AlGaAsP [#25] ((010) plane strained biaxially by +2.4%) was studied in r2SCAN+rVV10, where its average electron effective mass equals 0.34 m0.